Relaxed structures from a DFT study of randomly placed interstitial C atoms in RhSi (Pnma); 6.0 per 100 lattice sites

They can include metastable forms, forms that only their symmetry keeps from distorting, and reference structures, such as a clean host or a free molecule. Many lattices were held, and may come from another functional. Learned potentials proposed many of the starting structures, and made any amorphous part.

A periodic cell (12 C, 100 Rh and 100 Si atoms), relaxed in PBEsol with the lattice free:
212
Lattice="-5.4964 13.5882 0.0181 -10.9871 -6.8018 -6.094 -5.5079 -3.3848 12.1971" pbc="T T T"
Si -14.669 2.62 -5.584
Rh -11.007 -3.005 -4.895
Rh -10.95 -5.905 -4.82
Rh -13.694 0.825 -4.32
Rh -13.696 4.314 -4.274
Rh -13.659 7.716 -4.17
Si -12.064 -1.041 -3.516
Si -12.003 2.536 -3.487
Si -17.522 5.991 -3.42
Si -11.946 6.145 -3.449
Si -12.107 -4.331 -3.339
Si -6.507 -4.01 -3.325
Si -15.414 0.765 -2.748
Si -10.201 -5.876 -2.556
Si -10.065 -2.565 -2.629
Si -15.498 4.153 -2.554
Si -9.94 0.786 -2.548
Si -9.997 4.241 -2.503
Si -9.927 7.794 -2.442
C -13.891 7.691 -2.125
Rh -13.787 -0.893 -1.873
Rh -8.257 2.516 -1.855
Rh -8.302 -1.001 -1.84
Rh -13.755 2.57 -1.848
Rh -13.782 5.728 -1.773
Rh -8.289 5.853 -1.812
Rh -8.247 9.597 -1.791
Rh -13.804 -4.185 -1.717
Rh -8.306 -3.938 -1.709
Rh -11.04 -0.877 -1.268
Rh -16.486 2.215 -1.254
Rh -10.995 2.491 -1.264
Rh -5.498 2.556 -1.319
Rh -5.524 -0.913 -1.185
Rh -5.504 5.751 -1.195
Rh -11.029 6.005 -1.171
Rh -11.045 -4.166 -1.114
Rh -16.524 6.023 -1.093
Rh -11.026 9.526 -1.143
C -16.809 4.099 -0.861
C -5.69 7.674 -0.934
Si -7.539 7.743 -0.552
Si -12.736 0.811 -0.475
Si -7.239 0.793 -0.484
Si -12.762 7.75 -0.484
Si -12.727 -5.858 -0.442
Si -12.75 -2.471 -0.415
Si -1.745 0.792 -0.394
Si -12.742 4.1 -0.392
Si -7.226 4.115 -0.443
Si -7.233 11.168 -0.292
Si -7.226 -2.421 -0.241
Si -14.797 -0.742 0.321
Si -9.267 -0.796 0.406
Si -14.662 2.416 0.449
Si -9.189 2.423 0.382
Si -3.759 2.462 0.358
Si -14.8 -4.102 0.508
Si -3.743 -0.837 0.463
Si -3.679 5.844 0.471
Si -14.694 5.894 0.525
Si -8.954 5.861 0.468
Si -9.194 9.52 0.468
Si -9.268 -4.091 0.586
C -10.793 5.918 0.868
Rh -16.422 4.069 1.146
Rh -5.441 7.653 1.098
Rh -10.924 -5.912 1.176
Rh -16.468 -2.437 1.244
Rh -5.469 0.824 1.18
Rh -10.974 0.894 1.211
Rh -10.94 3.974 1.247
Rh -5.485 4.152 1.205
Rh -10.939 7.861 1.161
Rh -10.986 -2.349 1.26
Rh -16.448 0.817 1.27
Rh -5.463 -2.528 1.359
Rh -5.461 11.127 1.358
Rh -19.193 3.847 1.707
Rh -8.188 7.707 1.725
Rh -13.713 -5.929 1.787
Rh -8.217 0.796 1.833
Rh -2.759 4.108 1.793
Rh -13.696 4.161 1.841
Rh -13.692 7.648 1.759
Rh -13.732 -2.161 1.855
Rh -13.718 0.751 1.885
Rh -2.733 0.865 1.866
Rh -8.219 4.113 1.883
Rh -8.23 -2.366 1.965
Rh -8.2 11.113 1.954
C -13.52 -7.851 2.133
C -13.571 -4.043 2.19
Si -17.177 5.867 2.519
Si -12.062 5.942 2.519
Si -6.446 5.954 2.476
Si -6.473 9.309 2.531
Si -11.692 -4.176 2.57
Si -6.446 2.465 2.585
Si -12.111 9.4 2.587
Si -17.504 -0.804 2.669
Si -6.49 -0.769 2.655
Si -11.954 -0.736 2.731
Si -12.065 2.41 2.7
Si -17.415 2.479 2.696
Si -10.005 7.656 3.337
Si -9.983 -5.971 3.414
Si -4.491 0.946 3.435
Si -15.563 -2.463 3.543
Si -10.022 0.816 3.478
Si -15.483 0.854 3.546
Si -15.455 4.2 3.501
Si -4.554 4.239 3.461
Si -15.612 -6.019 3.558
Si -9.97 -2.458 3.607
Si -4.44 -2.544 3.573
Si -10.296 4.217 3.566
C -8.404 4.235 3.902
Rh -13.773 -7.742 4.168
Rh -8.325 -4.367 4.192
Rh -13.776 -4.238 4.221
Rh -13.768 5.949 4.228
Rh -8.278 6.135 4.197
Rh -8.283 9.098 4.176
Rh -2.812 -0.705 4.33
Rh -8.291 2.353 4.304
Rh -19.224 2.639 4.309
Rh -13.774 2.594 4.345
Rh -13.778 -0.829 4.363
Rh -8.274 -0.66 4.377
Rh -16.522 -7.806 4.821
Rh -11.052 -4.307 4.82
Rh -16.517 5.955 4.804
Rh -5.55 6.022 4.798
Rh -11.016 6.098 4.811
Rh -11.098 9.106 4.828
Rh -16.489 -4.271 4.901
Rh -5.548 -0.58 4.924
Rh -11.035 2.466 4.92
Rh -5.55 2.513 4.9
Rh -16.534 -0.808 4.973
Rh -11.019 -0.798 5.008
Rh -16.487 2.606 4.97
C -5.655 -2.528 5.175
Si -7.648 10.951 5.481
Si -12.768 -6.028 5.592
Si -12.726 -2.599 5.61
Si -7.522 -2.602 5.564
Si -18.355 -2.526 5.633
Si -7.198 4.287 5.639
Si -18.348 0.91 5.657
Si -12.782 0.893 5.703
Si -18.225 4.31 5.694
Si -12.676 4.341 5.657
Si -12.788 7.593 5.677
Si -7.207 0.931 5.824
Si -7.223 7.585 5.751
Si -14.715 -7.764 6.431
Si -9.251 -4.372 6.443
Si -9.292 9.111 6.403
Si -14.489 -4.291 6.522
Si -14.702 6.06 6.456
Si -14.468 -0.869 6.593
Si -3.761 -0.883 6.6
Si -20.21 2.632 6.591
Si -9.232 2.609 6.575
Si -9.294 5.981 6.569
Si -8.956 -0.812 6.695
Si -14.405 2.653 6.651
C -16.379 -4.544 6.919
C -16.319 -0.821 7.019
C -16.253 2.884 7.007
C -10.801 -0.88 7.063
Rh -5.481 -2.596 7.223
Rh -10.999 -5.923 7.27
Rh -10.961 -2.841 7.29
Rh -10.975 7.64 7.317
Rh -16.51 -2.692 7.389
Rh -5.43 0.873 7.404
Rh -10.925 1.075 7.37
Rh -10.983 4.223 7.368
Rh -16.46 4.749 7.41
Rh -16.483 1.025 7.461
Rh -13.793 -6.081 7.883
Rh -8.223 -2.745 7.869
Rh -8.225 4.298 7.875
Rh -13.711 7.661 7.921
Rh -13.712 -2.604 7.966
Rh -13.701 0.843 8.005
Rh -8.16 0.99 8.009
Rh -13.727 4.481 8.031
Rh -8.198 7.712 7.956
Si -6.518 -0.918 8.638
Si -12.012 -0.89 8.666
Si -12.107 2.622 8.723
Si -6.449 2.632 8.709
Si -11.965 6.02 8.732
Si -11.978 9.307 8.745
Si -12.07 -4.343 8.757
Si -9.984 -5.852 9.543
Si -4.548 -2.66 9.515
Si -10.004 -2.644 9.601
Si -9.883 0.818 9.607
Si -9.941 4.279 9.61
Si -9.934 7.746 9.555
Rh -8.27 -1.012 10.273
Rh -8.26 -4.243 10.385
Rh -8.242 2.576 10.382
Rh -8.279 5.977 10.376
Rh -10.996 6.22 11.034
Rh -10.991 9.3 11.04
Si -7.331 0.717 11.646

A periodic cell (12 C, 100 Rh and 100 Si atoms), relaxed in PBEsol with the lattice free:
212
Lattice="11.0421 -0.0083 6.1207 5.5141 0.0112 -12.2297 -0.0029 16.8505 -0.0141" pbc="T T T"
C 5.825 16.001 -11.333
Rh 5.525 7.656 -11.064
Rh 5.523 4.147 -11.045
Rh 5.515 11.021 -11.016
Rh 5.535 14.077 -11.029
Rh 5.518 1.067 -10.894
Rh 8.269 7.607 -10.503
Rh 8.34 1.105 -10.393
Rh 8.287 4.152 -10.35
Rh 8.352 14.056 -10.38
Rh 8.297 11.037 -10.339
C 8.687 16.017 -10.009
Si 4.503 5.979 -9.663
Si 10.069 6.014 -9.658
Si 4.48 15.944 -9.681
Si 4.365 2.652 -9.59
Si 4.5 9.293 -9.629
Si 10.004 9.253 -9.621
Si 4.459 12.552 -9.554
Si 10.146 2.554 -9.542
Si 10.089 12.54 -9.503
Si 6.339 4.326 -8.835
Si 6.452 7.641 -8.832
Si 6.595 14.158 -8.786
Si 6.507 10.936 -8.723
Si 6.442 0.87 -8.642
Si 11.945 4.32 -8.614
Si 12.019 14.292 -8.627
C 8.201 4.247 -8.283
Rh 8.254 6.165 -7.978
Rh 8.237 9.152 -7.998
Rh 8.234 16.146 -8.008
Rh 8.257 2.349 -7.886
Rh 8.3 12.573 -7.864
Rh 5.513 5.931 -7.357
Rh 10.997 6.082 -7.354
Rh 5.474 9.256 -7.363
Rh 5.487 15.741 -7.409
Rh 11.043 16.052 -7.372
Rh 11.024 2.507 -7.287
Rh 5.511 2.741 -7.312
Rh 11.022 9.156 -7.339
Rh 11.025 12.581 -7.279
Rh 5.514 12.686 -7.33
C 5.151 0.821 -6.966
Si 3.341 0.877 -6.762
Si 9.364 4.303 -6.593
Si 14.758 4.26 -6.555
Si 3.816 7.6 -6.572
Si 14.812 7.598 -6.554
Si 9.332 10.822 -6.606
Si 3.798 11.015 -6.611
Si 14.727 14.298 -6.582
Si 9.298 14.381 -6.635
Si 14.725 0.9 -6.474
Si 3.796 4.257 -6.533
Si 14.754 10.908 -6.498
Si 3.795 14.212 -6.498
Si 9.343 0.78 -6.441
Si 9.301 7.666 -6.44
Si 7.202 9.196 -5.773
Si 7.238 6.006 -5.666
Si 12.797 5.986 -5.738
Si 12.831 9.213 -5.698
Si 7.316 12.604 -5.662
Si 7.228 16.019 -5.733
Si 12.834 16.027 -5.705
Si 7.378 2.543 -5.579
Si 12.762 2.559 -5.573
Si 12.732 12.595 -5.606
Rh 5.605 0.933 -4.979
Rh 5.572 10.969 -4.955
Rh 11.076 14.465 -4.963
Rh 5.584 4.235 -4.928
Rh 11.069 4.334 -4.926
Rh 11.078 10.752 -4.898
Rh 5.574 14.212 -4.862
Rh 11.084 0.8 -4.8
Rh 5.509 7.607 -4.844
Rh 11.069 7.6 -4.827
Rh 2.836 1.067 -4.396
Rh 8.328 4.337 -4.366
Rh 2.801 4.016 -4.266
Rh 13.814 4.345 -4.315
Rh 13.824 7.574 -4.262
Rh 8.284 7.684 -4.255
Rh 8.34 10.676 -4.326
Rh 13.803 10.908 -4.26
Rh 2.768 11.137 -4.298
Rh 13.837 14.329 -4.331
Rh 8.314 14.505 -4.313
Rh 8.324 0.73 -4.215
Rh 13.827 0.795 -4.202
Rh 2.8 7.646 -4.177
Rh 2.815 14.097 -4.236
C 8.539 12.596 -3.924
C 3.032 16.021 -3.867
Si 9.984 2.593 -3.609
Si 4.45 5.848 -3.566
Si 4.468 9.362 -3.558
Si 10.375 12.611 -3.64
Si 4.591 2.559 -3.482
Si 10.013 5.964 -3.472
Si 4.573 12.554 -3.462
Si 4.86 16.053 -3.545
Si 10.081 9.19 -3.389
Si 10.041 16.004 -3.449
Si 6.558 4.21 -2.758
Si 12.029 4.374 -2.748
Si 6.55 10.923 -2.74
Si 12.065 14.313 -2.747
Si 6.602 0.908 -2.555
Si 12.06 7.545 -2.573
Si 6.5 7.58 -2.604
Si 12.061 10.917 -2.599
Si 6.436 14.277 -2.569
Si 12.094 0.846 -2.547
Rh 8.25 2.668 -1.853
Rh 13.68 2.741 -1.901
Rh 2.705 5.73 -1.891
Rh 8.218 5.877 -1.866
Rh 2.711 9.463 -1.877
Rh 8.24 12.651 -1.873
Rh 13.76 12.681 -1.866
Rh 2.723 2.527 -1.848
Rh 13.784 5.892 -1.787
Rh 8.259 9.286 -1.814
Rh 13.785 9.265 -1.806
Rh 2.729 12.572 -1.819
Rh 13.76 15.79 -1.791
Rh 8.205 15.861 -1.836
Rh 2.747 15.988 -1.8
Rh 10.927 2.836 -1.318
Rh 5.469 9.477 -1.253
Rh 10.992 12.737 -1.31
Rh 5.501 2.655 -1.239
Rh 5.458 5.654 -1.245
Rh 5.509 12.463 -1.241
Rh 10.982 15.775 -1.208
Rh 5.45 16.064 -1.225
Rh 10.993 5.808 -1.143
Rh 11.053 9.274 -1.149
C 10.908 0.89 -0.925
C 5.194 7.567 -0.935
Si 9.041 0.811 -0.575
Si 3.37 7.593 -0.56
Si 3.826 0.94 -0.466
Si 9.218 7.562 -0.507
Si 9.284 10.998 -0.516
Si 3.864 14.211 -0.505
Si 3.735 4.164 -0.374
Si 9.198 4.284 -0.406
Si 9.256 14.268 -0.409
Si 3.746 10.977 -0.332
Si 12.77 2.602 0.308
Si 12.79 12.665 0.309
Si 1.733 2.577 0.354
Si 7.248 2.604 0.428
Si 1.705 5.847 0.442
Si 7.228 5.94 0.388
Si 7.272 9.245 0.369
Si 13.13 9.315 0.449
Si 1.717 9.361 0.447
Si 1.745 12.528 0.364
Si 7.259 12.563 0.417
Si 7.132 15.942 0.377
Si 13.174 5.896 0.524
Si 12.846 15.9 0.519
Si 2.097 15.984 0.512
C 11.383 5.717 0.907
C 11.295 9.43 0.903
Rh 11.102 0.817 1.136
Rh 5.514 7.623 1.103
Rh 5.607 0.987 1.177
Rh 11.032 11.29 1.178
Rh 5.584 14.113 1.194
Rh 11.086 14.28 1.241
Rh 11.01 3.866 1.265
Rh 5.522 4.226 1.295
Rh 11.055 7.574 1.308
Rh 5.565 10.931 1.263
Rh 8.345 0.624 1.762
Rh 8.296 7.582 1.768
Rh 8.328 10.737 1.839
Rh 8.284 4.423 1.87
Rh 8.315 14.515 1.858
C 8.337 2.527 2.225
C 8.29 12.612 2.235
Si 4.968 15.981 2.506
Si 10.073 5.864 2.653
Si 10.065 9.275 2.654
Si 10.13 16.009 2.657
Si 10.175 2.294 2.76
Si 10.156 12.757 2.752
Si 6.555 7.612 3.405
Si 12.093 0.804 3.539
Si 6.525 0.861 3.519
Si 12.02 4.128 3.538
Si 12.027 10.994 3.485
Si 12.139 7.586 3.64
Si 6.46 10.833 3.556
Si 12.047 14.308 3.606
Rh 8.23 2.535 4.274
Rh 8.254 5.946 4.27
Rh 8.263 9.24 4.281
Rh 8.22 12.57 4.268
Rh 8.296 16.059 4.297
Rh 11.02 9.319 4.848
Rh 10.966 2.458 4.93
Rh 11.017 5.857 4.867
Rh 10.96 12.593 4.909
Rh 11.016 16.025 4.974

A periodic cell (12 C, 100 Rh and 100 Si atoms), relaxed in PBEsol with the lattice free:
212
Lattice="5.5328 -10.0687 -6.1208 -11.0621 -10.0748 0.0102 -5.5248 6.7232 -12.2495" pbc="T T T"
Si -9.261 -10.929 -18.01
C -5.525 -7.552 -17.429
Rh -11.037 -12.354 -17.225
Rh -5.489 -5.615 -17.138
Rh -8.283 -12.607 -16.537
Rh -8.246 -9.363 -16.507
Rh -2.691 -6.038 -16.454
Rh -2.737 -2.24 -16.523
C -2.38 -4.127 -16.184
Si -0.575 -4.149 -15.886
Si -6.639 -7.557 -15.784
Si -12.036 -10.815 -15.662
Si -11.991 -7.645 -15.674
Si -6.597 -10.94 -15.633
Si -6.57 -4.18 -15.625
Si -10.035 -12.474 -14.903
Si -4.532 -9.225 -14.92
Si -4.487 0.881 -14.853
Si -10.018 -9.246 -14.847
Si -10.011 -5.894 -14.802
Si -4.507 -5.885 -14.818
Si 1.005 -5.851 -14.804
Si -4.536 -2.508 -14.82
Rh -2.783 -4.146 -14.16
Rh -8.345 -14.143 -14.093
Rh -2.773 -7.665 -14.131
Rh -8.335 -7.539 -14.097
Rh -8.309 -4.1 -14.058
Rh -2.796 -0.815 -14.092
Rh -8.298 -10.918 -13.961
Rh -13.815 -7.563 -13.988
Rh -8.303 -1.088 -14.049
Rh -5.558 -7.578 -13.578
Rh -0.05 -4.096 -13.551
Rh -5.559 -0.793 -13.551
Rh -11.07 -10.912 -13.46
Rh 0.018 -7.568 -13.488
Rh -11.075 -4.134 -13.498
Rh -5.556 -10.748 -13.365
Rh -11.087 -7.578 -13.434
Rh -5.515 -4.212 -13.445
Rh -5.551 2.454 -13.439
Si -1.763 -5.848 -12.761
Si -7.193 -12.599 -12.674
Si -12.783 -9.291 -12.675
Si -7.315 -9.141 -12.658
Si -7.28 -5.862 -12.692
Si -12.783 -5.826 -12.701
Si -1.777 -2.496 -12.684
Si -7.256 0.791 -12.698
Si -1.732 -9.114 -12.618
Si -12.832 -2.571 -12.65
Si -7.193 -2.597 -12.605
Si -7.167 4.199 -12.583
Si -9.405 -14.194 -11.927
Si -9.373 -7.46 -11.854
Si -3.748 -7.489 -11.911
Si -3.812 -0.887 -11.912
Si 1.804 -7.483 -11.779
Si -9.261 -4.169 -11.811
Si -3.754 -4.177 -11.79
Si -14.949 -4.131 -11.783
Si -9.254 -0.968 -11.792
Si -9.205 2.486 -11.789
Si -3.722 2.463 -11.774
Si -9.278 -10.911 -11.739
Si -3.807 -10.822 -11.725
Rh -5.475 -8.988 -11.055
Rh -5.487 -5.921 -11.055
Rh -0.012 -5.923 -11.074
Rh -11.027 -5.686 -11.075
Rh -11.031 0.573 -11.065
Rh -5.469 -12.771 -11.004
Rh -11.015 -9.378 -11.008
Rh 0.068 -8.991 -10.987
Rh -5.494 -2.484 -11.013
Rh 0.015 -2.497 -11.038
Rh -5.478 0.822 -11.009
Rh -5.424 4.024 -11.007
Rh -11.024 -2.469 -10.947
Rh -8.317 -15.678 -10.471
Rh -2.727 -12.577 -10.478
Rh -8.272 0.81 -10.475
Rh -8.288 -12.771 -10.366
Rh -2.688 -9.129 -10.405
Rh -8.265 -8.939 -10.371
Rh -8.256 -5.92 -10.433
Rh -2.759 -5.888 -10.445
Rh -13.783 -5.659 -10.387
Rh -2.751 -2.421 -10.426
Rh -2.732 0.588 -10.391
Rh -8.22 -2.557 -10.326
C 3.078 -7.518 -10.081
C -7.986 -10.844 -9.996
C -13.584 -7.574 -9.993
Si -6.151 -10.851 -9.792
Si -11.746 -7.531 -9.752
Si -6.441 -4.256 -9.656
Si -1.06 -4.189 -9.69
Si -1.078 -10.883 -9.637
Si -1.057 -7.44 -9.576
Si -12.063 -4.139 -9.565
Si -0.961 -0.912 -9.563
Si -6.496 -0.815 -9.623
Si -6.475 2.429 -9.572
Si -6.549 -14.278 -9.527
Si -6.488 -7.435 -9.541
Si -4.372 -15.942 -8.762
Si -10.116 -12.65 -8.755
Si -4.438 -9.079 -8.832
Si -10.07 -5.875 -8.832
Si -4.494 -5.861 -8.752
Si 0.908 -5.824 -8.825
Si -4.532 -2.525 -8.776
Si -4.468 -12.616 -8.732
Si -10.105 -9.212 -8.722
Si 0.981 -9.238 -8.675
Si -4.55 0.765 -8.72
Si -10.375 -2.478 -8.617
C -8.562 -2.531 -8.315
Rh -8.348 -14.396 -7.952
Rh -2.824 -10.923 -7.988
Rh -8.321 -10.83 -7.978
Rh 2.693 -7.497 -8.043
Rh -8.288 -4.442 -7.955
Rh -2.794 -4.131 -7.993
Rh -2.794 -14.225 -7.902
Rh -2.755 -7.517 -7.924
Rh -8.307 -7.417 -7.943
Rh -2.791 -0.905 -7.934
Rh -8.297 -0.615 -7.936
Rh -2.78 2.491 -7.943
Rh -5.547 -17.524 -7.441
Rh -0.05 -10.911 -7.408
Rh -5.557 -10.663 -7.425
Rh -11.127 -7.515 -7.37
Rh -5.536 -4.173 -7.367
Rh -0.054 -4.212 -7.386
Rh -5.534 -14.473 -7.326
Rh -11.059 -10.945 -7.342
Rh -5.496 -7.602 -7.299
Rh -0.04 -7.507 -7.337
Rh -11.082 -4.316 -7.334
Rh -5.577 -0.893 -7.285
C -5.686 -12.562 -6.969
Si 3.795 -9.173 -6.653
Si -1.801 -16.04 -6.606
Si -7.543 -12.642 -6.632
Si -1.826 -9.257 -6.595
Si -7.287 -9.148 -6.581
Si -12.906 -5.773 -6.628
Si -1.828 -5.787 -6.589
Si -7.321 -2.571 -6.619
Si -1.749 0.773 -6.591
Si -7.272 -15.985 -6.519
Si -1.862 -12.507 -6.523
Si -7.11 -5.896 -6.497
Si -1.709 -2.563 -6.54
Si -9.082 -7.451 -5.757
Si 1.902 -7.444 -5.783
Si 1.724 -4.26 -5.797
Si -9.255 -10.992 -5.653
Si -3.767 -10.858 -5.679
Si -9.223 -4.239 -5.691
Si -3.719 -4.218 -5.727
Si -3.603 -0.949 -5.742
Si -3.659 -14.341 -5.579
Si 1.823 -10.892 -5.638
Si -3.719 -7.488 -5.65
C -10.858 -7.628 -5.348
C 0.069 -7.527 -5.295
C -5.445 -0.822 -5.233
Rh -5.479 -12.725 -4.954
Rh -5.472 -15.999 -4.894
Rh -11.017 -9.574 -4.862
Rh 0.035 -9.433 -4.895
Rh -5.461 -9.156 -4.932
Rh -11.014 -5.661 -4.896
Rh -0.019 -5.618 -4.892
Rh -5.501 -2.733 -4.868
Rh 0.055 -2.536 -4.878
Rh -5.442 -5.763 -4.824
Rh -8.229 -12.898 -4.292
Rh -2.756 -12.521 -4.258
Rh -2.703 -9.218 -4.31
Rh -8.235 -9.111 -4.286
Rh 2.783 -5.819 -4.271
Rh -8.202 -5.907 -4.241
Rh -2.701 -5.819 -4.195
Rh -2.752 -2.524 -4.232
Rh -2.766 0.619 -4.201
C -7.976 -11.002 -3.889
Si -11.749 -7.583 -3.581
Si -6.162 -10.95 -3.542
Si -6.488 -7.557 -3.486
Si -1.007 -7.566 -3.541
Si -6.616 -4.199 -3.405
Si -1.004 -4.079 -3.382
Si -1.033 -0.977 -3.378
Si -4.509 -9.254 -2.708
Si -4.585 -2.507 -2.617
Si -10.063 -9.28 -2.539
Si -4.849 -5.888 -2.497
Si 1.007 -2.592 -2.544
C -3.033 -5.905 -2.18
Rh -8.343 -10.951 -1.875
Rh -8.308 -7.646 -1.864
Rh -2.834 -3.989 -1.756
Rh -2.796 -0.968 -1.721
Rh -5.556 -7.747 -1.215
Rh -0.031 -0.862 -1.169
Rh -5.611 -4.112 -1.113
